{"formula": "rhombohedral Ca3AsP", "sg": "R3c", "case": "element: P", "xc": "PBEsol", "remark": "with PBEsol standing in", "maximum ³¹P shielding span [ppm]": 120}